Simulation summary

r²SCAN ΔSCF on r²SCAN+rVV10 geometries gives a surface Co atom (bonded to 9 Co, and to Cl and Zr of the adsorbate; 0.1 Å above the adsorbate-free surface's top heavy atom; one of 2 alike) beside intact adsorbed ZrCl4 on clean Co(0001) surface (adsorbed at an areal density of 1.19/nm²) (remark: its lab check passed, but had no case like this; its calibration, in a metal, may not carry over; about the mean of a spin-split line) a Co 2p3/2 binding energy (referenced to the Fermi level, calibrated to one measured line) of 778.30 eV.